Calculated properties

We ran DFT-HSE06 on the (101) CaP₂Si surface [I-42d, no. 122] (a half layer of P termination above Ca, from the bulk band edges) and found that its ionization potential is 4.47 eV.